| Compound | System | Method | Remark | ΔG$_{ads}$ (harmonic approximation, 200 °C, 10 Pa) [eV] | ΔG$_{ads}$ (harmonic approximation, 300 °C, 10 Pa) [eV] | ΔG$_{ads}$ (harmonic approximation, 400 °C, 10 Pa) [eV] |
|---|---|---|---|---|---|---|
| AlH2(Me-amd) adsorbed on Al/Cu-terminated η2-CuAl(001) (axes b < c < a) | Me-amd: N,N'-dimethylacetamidinate | rev-vdW-DF2 | this method missed its lab check on binding energies | -0.70 | -0.36 | -0.01 |
| Rh(C2H4)2Cp adsorbed on Rh(100) | - | rev-vdW-DF2 | this method missed its lab check on binding energies; an adsorbate's ring lies on the surface, and has nearly left its metal; some starts fell apart, so it may be short-lived | -2.14 | -1.85 | -1.57 |
| AlI3 adsorbed on Al-terminated NiAl(100) | - | r2SCAN+rVV10//rev-vdW-DF2 | the same calculation in rev-vdW-DF2 missed its lab check on binding energies; some starts fell apart, so it may be short-lived | -1.90 | -1.65 | -1.39 |
| CH$_{4}$ adsorbed on the Al/Ru termination of RuAl(110) | - | rev-vdW-DF2 | this method missed its lab check on binding energies | 0.65 | 0.82 | 0.98 |
| Al(N(CH3)2)2(acac) adsorbed on Al/Cu-terminated θ-CuAl2(101) | acac: acetylacetonate | rev-vdW-DF2 | this method missed its lab check on binding energies | -0.51 | -0.18 | 0.14 |
| Al(CH$_{2}$CHCH$_{2}$)(N(CH$_{3}$)$_{2}$)2 adsorbed on Al-terminated Ni$_{2}$Al$_{3}$(10$\bar{1}$1) | - | r2SCAN+rVV10//rev-vdW-DF2 | the same calculation in rev-vdW-DF2 missed its lab check on binding energies | -1.96 | -1.60 | -1.23 |
| Al(N(CH3)2)2(CH3) adsorbed on Al-terminated D023-ZrAl3(110) | - | optB88-vdW//rev-vdW-DF2 | the same calculation in rev-vdW-DF2 missed its lab check on binding energies | -1.20 | -0.87 | -0.54 |